{"formula": "KAgPCl6", "sg": "#5", "xc": "WC", "remark": "doubtful: it includes the strain energy of another functional's geometry", "heat of formation [eV atom⁻¹]": -0.83}
{"formula": "Ti2Ru4IrAl3", "sg": "P4mm", "xc": "HSE06", "remark": "doubtful: it includes the strain energy of another functional's geometry", "heat of formation [eV atom⁻¹]": -1.03}